Simulation summary

Crystal & Space group & Case & Theory & Remark & Result \\
\hline
ordered Zr0.5Ti0.5Te2 & P2/m & r²SCAN geometry, b < c < a setting & HSE & without dispersion, so weakly bound layers or chains may lie too far apart & average Fermi velocity 5.00 ×10⁵ m/s \\
pristine Mo(110) & - & reaction Ru(EtCp)2 → C14H17Ru* + H* (by C-H scission; Ru(EtCp)2 = bis(ethylcyclopentadienyl)ruthenium) at a full inhibitor layer of acetylacetone (enol) (bound by Hacac → C5H7O2* + ½ H2; 3.3 per nm²), less one molecule per cell,, 1.54 nm² supercell, gas pressure 10 Pa & transition-state theory on optB88-vdW//r2SCAN+rVV10 & not checked against measurements; an unconfirmed saddle; with estimated vibrations & Arrhenius activation energy of the reaction from the adsorbed state at 250 °C 1.42 eV; log10 of the surface reaction rate constant relative to the adsorbed state, k in s⁻¹, T = 250 °C -0.8; base-10 logarithm of the reverse rate coefficient in s⁻¹ at 250 °C 1.1; log10 of the reaction probability at 250 °C -10.7 \\
the reaction Ru(dmpd)2* → Ru(CH3C(CH2)CHC(CH2)CH2)(dmpd)* + H* on Ru(10-15) & - & dmpd: 2,4-dimethylpentadienyl & RPBE//rev-vdW-DF2 & - & activation barrier relative to the adsorbed reactant 0.60 eV; ETS − E(gas-phase reactant) -0.67 eV \\
amorphous phase of InGaZnO4 (270 K/ps quench) & - & O atom (neighbours Ga at 1.91 Å (which has 4 O), Ga at 1.91 Å (3 O), Zn at 2.06 Å (4 O), In at 2.39 Å (6 O); 3.64 Å from the defect) at an O vacancy holding one H (charge 0; as H on metal; the missing O was bonded to 1 In, 1 Ga and 2 Zn; nearest metals Ga at 1.8 Å, Zn at 2.1 Å, In at 2.4 Å, Zn at 2.6 Å and Ga at 2.6 Å) & r²SCAN & not checked against measurements; a learned potential made the glass; this form is never the stable one in HSE06 & ¹⁷O Fermi contact term -30.4 MHz; principal ¹⁷O hyperfine coupling constant of smallest magnitude -20.4 MHz; principal ¹⁷O HFCC (middle in magnitude) -20.5 MHz; largest-magnitude principal component of the oxygen-17 hyperfine interaction -50.3 MHz \\
oxygen interstitial in an amorphous SiO2 capacitor stack with Pt(111) electrodes & - & within the electrode, d = 3.9 Å from interface 1, 9.9×10¹³ cm^-2 & GGA-PBEsol & one site in one model; includes a wider rearrangement of the stack; only its sign was checked against measurements & ΔΦB,n (> 0 when the effective work function increases) -0.01 eV \\
a-In-Ga-O (cation ratio In:Ga = 1:1) & - & O atom (bonded to 4 In at 2.10 to 2.32 Å), non-defective cell, melt-quench realization 4 & r²SCAN & such values missed their lab check; a learned potential made the glass; the sign means little, as η is near 1 & ¹⁷O quadrupole coupling C_Q (eQV_zz/h) -1.41 MHz; asymmetry parameter of the nuclear quadrupole interaction 0.91 \\
4H-SiC(11-20)/SiO2 interface structure & - & C atom (bonded to 1 F at 1.42 Å and 3 Si at 1.85 to 1.89 Å; bonded to the added F; 0.8 Å into the 4H-SiC from the interface) at a C dangling bond (backed by three Si) with added F (charge 0; 0.2 Å into the 4H-SiC from the interface) in a stack & r2SCAN ΔSCF on HSE06 geometries & atoms' shifts narrowly missed their lab check; one small model of the interface & C 1s chemical shift relative to the same atom in the absence of the defect 1.80 eV \\
O interstitial in amorphous In-Zn-O (In:Zn = 1:1) & - & at a site where it rests at charge 0 as a peroxide ion, with O bonded to Zn at 2.16 Å, In at 2.18 Å, In at 2.30 Å, and O bonded to Zn at 2.16 Å, In at 2.16 Å, In at 2.39 Å, Fermi level at the conduction band minimum, against ½O2 & HSE & a learned potential made the glass; not checked against measurements, and a related check on crystals missed; a single hole may be bound too weakly; one site in one model; a lower form of another sort isn't counted & formation energy in charge state -1 0.83 eV \\
H-covered Si(110) & - & reaction GeH3(g) + H* → GeH4(g) (abstraction by a radical) at a surface Si atom, 1.25 nm² cell & RPBE//r2SCAN+rVV10 & r2SCAN+rVV10 missed its lab check on barriers; no saddle was found & overall barrier height, largest energy difference between any state and a later, higher one, counting desorption 0.09 eV \\
gas-phase reaction TiCl3(OH) → TiCl2(OH) + Cl & - & - & a collision-limit estimate on CCSD(T)//PBE0-D3(BJ) & not checked against measurements & log10 of the upper limit to the high-pressure-limit rate constant (s⁻¹) at 200 °C -24.7; log10 of the upper limit to the high-pressure-limit rate constant (s⁻¹) at 300 °C -17.5; log10 of the upper limit to the high-pressure-limit rate constant (s⁻¹) at 400 °C -12.4 \\
the Al adatom on Al-terminated Cmmm Al2Ti(001) & - & ideal cut, lowest-energy termination, with the a axis shorter than b & RPBE + transition-state theory with r2SCAN vibrations & the same calculation in r2SCAN missed its lab check on pure metals' adatoms; this ideal face wouldn't be stable in equilibrium & log10 of the surface-defect hopping diffusivity in cm²/s at 300 °C, transverse to [100] -9.0 \\
MoSe2/WSe2/MoSe2 trilayer with AbA CaC AcA stacking (bottom to top) & - & stacking order: bottom → top, anions: uppercase, in-plane lattices: strained to match & rev-vdW-DF2 & not checked against measurements & cell parameter a 3.296 Å; interlayer binding energy per unit area per interface 22.72 meV/Å²; out-of-plane potential difference (top minus bottom, in vacuum) 54.4 mV; 2D sheet polarization normal to the plane (positive toward the top) 0.482 pC/m \\
indium(III) arsenide & F-43m & In-site Mg at the (111) ISF, q = -1, with respect to the same defect in the bulk on the polar fault's low-energy side & HSE06 on r2SCAN geometries (VASP) & not checked against measurements; uncertain by about 0.005 eV from the potential step across the fault & site energy ΔE in a hexagonal (h) stacking environment, 0.4 Å from the centre of the planar defect towards the cation-terminated face 0.007 eV; segregation energy E_seg (negative if favourable) in locally hexagonal stacking, 3.1 Å from the fault centre on the anion-face side -0.006 eV \\
gas-phase dipolar dissociation e⁻ + TiF → Ti⁺ + F⁻ + e⁻ & - & - & ωB97M-V//ωB97X-D3(BJ) & not checked against measurements; unsure, as CCSD(T) disagrees & minimum energy thermochemically required for the reaction at 0 K 9.01 eV \\
aluminium phosphide & F-43m & interstitial He atom at an intrinsic stacking fault (ISF) on (111), net charge 0 e & r2SCAN (VASP) & not checked against measurements & defect–fault interaction energy at the energetically preferred fault site, negative if attractive -0.211 eV \\
AlH(CH3)2* on γ-TiAl(110) with Al termination & - & - & detailed balance with unit sticking on optB88-vdW//rev-vdW-DF2 & the same calculation in rev-vdW-DF2 missed its lab check on binding energies & base-10 logarithm of the desorption rate constant in s⁻¹ at 200 °C 2.5; base-10 logarithm of the desorption rate constant in s⁻¹ at 300 °C 5.1; base-10 logarithm of the desorption rate constant in s⁻¹ at 400 °C 7.0 \\
molybdenum monophosphide & P-6m2 & freestanding (10-10) thin film (t = 0.84 nm), 6 atomic layers thick, inequivalent surfaces, P-terminated top covered by an ordered chlorine overlayer at 9.7 atoms nm⁻² & r²SCAN & - & Cl height above the topmost atom of the film 2.04 Å; shortest Cl(ads)–P interatomic distance 2.04 Å \\
alpha-quartz silicon dioxide & P3221 & Zn_{Si}, total magnetic moment 1 μB for q = +1 and 0 μB for q = 0, metastable configuration at q = +1 & HSE06 + one-dimensional multiphonon theory & it has rearranged away from the named sites; the same atoms are lower as another defect; one vibration describes it poorly; other routes probably dominate; such values missed their lab check badly, and real capture can be far faster & hole capture cross section by direct multiphonon emission at 300 K for the defect in charge state 0 1.9e-15 cm²; hole capture cross section by direct multiphonon emission at 150 K for the defect in charge state 0 2.9e-15 cm²; hole capture cross section by direct multiphonon emission at 450 K for the defect in charge state 0 1.4e-15 cm²; direct multiphonon hole capture coefficient at 300 K for the defect in charge state 0 1.1e-08 cm³/s; Ea(σp) near 300 K, q = 0 before capture -0.02 eV \\
the gas-phase dissociative ionization e⁻ + TeCl(NEtMe) → Te(NEtMe) + Cl⁺ + 2 e⁻ & - & - & ωB97M-V//ωB97X-D3(BJ) & not checked against measurements & minimum energy thermochemically required for the reaction at 0 K 15.73 eV \\
Si0.5Ge0.5(100) surface with OH on the Si atom and H on the Ge atom of every dimer, on alternating sides of the dimer row & - & etch step (*Ge)(*GeH)(*Si)Si(OH) + HCl(g) → (*Ge)(*GeH)SiCl(OH) + *SiH (HCl breaking the Si-Si back bond), attack on the 2.36 Å bond of Si, initial distances to O, Si, Ge and Ge of 1.66, 2.36, 2.40 and 2.47 Å respectively, 1.22 nm² slab cell & RPBE//r2SCAN+rVV10 & not checked against measurements; one random arrangement of the alloy & adsorption energy of the pre-reaction complex (negative if exothermic) -0.15 eV; reaction energy ΔEr (product relative to isolated reactants) -0.05 eV \\
a parallel bilayer of WSe2 with its upper layer shifted 1/6 of the cell's long diagonal from AbA AbA stacking & - & sites lettered from the bottom, anions in capitals, AbA BcB is at 1/3 & r2SCAN+rVV10 & not checked against measurements & relative energy with respect to AbA BcB stacking 43.26 meV per unit cell; van der Waals gap (distance between facing atomic planes) 3.623 Å; out-of-plane potential difference (top minus bottom, in vacuum) -8.0 mV \\
Ir(hfac)(CO)2 adsorbed on Ir(211) & - & hfac: hexafluoroacetylacetonate & detailed balance with unit sticking on r2SCAN+rVV10//rev-vdW-DF2 & the same calculation in rev-vdW-DF2 missed its lab check on binding energies; some starts fell apart, so it may be short-lived & base-10 logarithm of the desorption rate constant in s⁻¹ at 200 °C -35.1; base-10 logarithm of the desorption rate constant in s⁻¹ at 300 °C -25.8; base-10 logarithm of the desorption rate constant in s⁻¹ at 400 °C -19.3 \\
a-Ta2O5 with a surface OH coverage of 4.7 per nm² & - & reaction [C2H3O2]H* + Ru(EtCp)2 → [C2H3O2]Ru(EtCp)* + EtCpH (Ru(EtCp)2 = bis(ethylcyclopentadienyl)ruthenium) at a full inhibitor layer of acetic acid (bound by AcOH + OH* → C2H3O2* + H2O; 3.9 per nm²), less one molecule per cell,, 1.27 nm² supercell & r2SCAN+rVV10 & not checked against measurements; one patch of a glass that a learned potential made; the slab has a lower form & ΔE, separated reactants → adsorbed products -0.23 eV; overall energy change of reaction from isolated reactants to isolated products 0.83 eV \\
unmodified TiN (100) surface & - & ordered monolayer of the phosphonic acid C6H7O3P (R-PO(OH)2 → RPO3H* + ½ H2, R = phenyl), 2-molecule cell, 3.2 molecules/nm² & optB88-vdW on rev-vdW-DF2 geometries & not checked against measurements & ΔE_rxn per molecule (vs uncoated surface + gas, negative if favourable) -3.58 eV \\